We ran DFT-r2SCAN on MnCoP2 [Pmn21] and found that its V/N is 12 Å³ per atom.